Task: estimate the r²SCAN result for BaP3NO11 (P21/c).
Answer: m* of holes at 3° from the a-axis 34 m_0 and hole effective mass along b 47 m_0

Q: What does r²SCAN give for Pt4BaAs6 (C2/c)?
A: The average QTAIM atomic volume of Ba is 23.2 Å3, the average QTAIM atomic volume of Pt is 21.8 Å3 and the average QTAIM atomic volume of As is 18.5 Å3.

Task: estimate the r²SCAN+rVV10 result for rhombohedral Bi2Te3.
Answer: energy separation between the two highest valence bands 0.40 eV

Task: estimate the r²SCAN result for RbCrUO6(OH)·H2O (P21/c).
Answer: m* of holes at 9° from the a-axis 19 m_0, hole effective mass along b 21 m_0 and effective mass of holes at 9° to the ab-plane normal 24 m_0

Task: estimate the r²SCAN+U result for VHfSi2O7 (C2).
Answer: K0 163 GPa

Task: estimate the r²SCAN+U result for Ba2NiPtO6 (Fm-3m).
Answer: ε2 at 0.5 eV excluding the intraband (Drude) term 3.0, ε2 at 0.75 eV excluding the intraband (Drude) term 2.9, ε2 at 1 eV excluding the intraband (Drude) term 8.7, ε2 at 1.25 eV excluding the intraband (Drude) term 8.4, ε2 at 1.5 eV excluding the intraband (Drude) term 7.1 and ε2 at 2 eV excluding the intraband (Drude) term 2.1

Q: What does r²SCAN + spin-orbit coupling give for InSb(P2O7)2 (Pna21)?
A: The valence-band spin splitting is 0.00 meV and the spin splitting of the conduction band is 0.00 meV.

Task: estimate the r²SCAN shifted to the HSE06 gap result for Ti3CrGaSe8 (R3m).
Answer: calculated absorption onset relative to the band gap 0.27 eV, direct absorption onset at α = 10 μm⁻¹ 1.63 eV, coefficient of direct absorption for 589 nm light 15 per μm and photovoltaic efficiency limit of a 0.5 μm film from direct optical transitions 24.7 %

Task: estimate the r²SCAN result for AuNiY2 (P21/m).
Answer: ε2 at 3 eV excluding the intraband (Drude) term 8.1 and ε2 at 5 eV excluding the intraband (Drude) term 4.4

Task: estimate the HSE result for USeI (Pmmn).
Answer: calculated smallest direct gap 1.63 eV

Q: What does r²SCAN give for Ti8Co2Bi (C2/m)?
A: The PDOS(EF) of titanium 3d orbitals per eV per atom of Ti is 0.84, the PDOS(EF) of cobalt 3d orbitals per eV per atom of Co is 0.49, the PDOS(EF) of bismuth 6s orbitals per eV per atom of Bi is 0.016 and the PDOS(EF) of bismuth 6p orbitals per eV per atom of Bi is 0.13.

Task: estimate the r²SCAN result for In4Ag3Ba2Ge (P-4m2).
Answer: worst-axis ρ0λ 38.5 ×10⁻¹⁶ Ω m²

Q: What does r²SCAN give for Cu4LaCa (Immm)?
A: The average volume per atom is 20.1 Å3/atom.

Task: estimate the r²SCAN result for CeK2O3 (C2/m).
Answer: average volume per atom 17.5 Å3/atom

Task: estimate the r²SCAN+U result for TiNaCs2F6 (C2/m).
Answer: electric field gradient (EFG) Vzz at sodium nuclei -0.27 ×10²¹ V/m², Na quadrupolar asymmetry parameter ηQ 0.83, magnitude of the Na quadrupole coupling constant 0.672 MHz and highest-frequency Na NQR line 0.373 MHz

Task: estimate the r²SCAN result for MgMnCu4 (F-43m).
Answer: R(450 nm) 63 %, R(550 nm) 62 %, R(633 nm) 71 % and R(650 nm) 72 %

Task: estimate the r²SCAN result for Nb2ZrB4 (Immm).
Answer: formation energy per atom -0.92 eV per atom

Task: estimate the r²SCAN result for La2Ni2Zn (Cmmm).
Answer: elastic modulus c11 85.7 GPa, elastic modulus c12 57.8 GPa, elastic modulus c13 57.1 GPa, elastic modulus c22 68.6 GPa, elastic modulus c23 46.6 GPa and elastic modulus c33 93.6 GPa

Q: What does HSE give for LiCoF4 (P21/c)?
A: The calculated smallest direct gap is 4.42 eV.

Task: estimate the r²SCAN result for Al2Pd7Ba3 (R-3m).
Answer: PDOS(EF) of barium 5d orbitals per eV per atom of Ba 0.36, PDOS(EF) of palladium 4d orbitals per eV per atom of Pd 0.16 and PDOS(EF) of aluminum 3p orbitals per eV per atom of Al 0.48

Task: estimate the r²SCAN result for Na2PbNpS4 (P2/m).
Answer: electron effective mass for density of states calculations 16 m_0, effective density of states in the conduction band at room temperature 1.6e+21 cm⁻³, energy difference from the first conduction band to the next with the same spin 0.03 eV, effective mass (holes) 0.96 m_0, mh* (DOS) 1.4 m_0 and Nv at room temperature 4.2e+19 cm⁻³

Task: estimate the r²SCAN result for Au2Y3Ge4 (C2/m).
Answer: smallest germanium–germanium separation d_min 2.45 Å, Au–Ge nearest-neighbor distance 2.48 Å and Y–Ge nearest-neighbor distance 3.02 Å

Q: What does r²SCAN give for NbHf2Ca3N6 (C2/m)?
A: The ħω_p is 3.54 eV, the √⟨v_F²⟩ is 6.04 ×10⁵ m/s, the λ × ρ0 is 24.1 ×10⁻¹⁶ Ω m², the minimum plasma frequency is 3.40 eV, the maximum plasma frequency is 3.72 eV and the product of resistivity and electron mean free path along the most favourable axis is 21.8 ×10⁻¹⁶ Ω m².

Task: estimate the r²SCAN result for PdAsS (Pca21).
Answer: worst-axis ρ0λ 23.0 ×10⁻¹⁶ Ω m²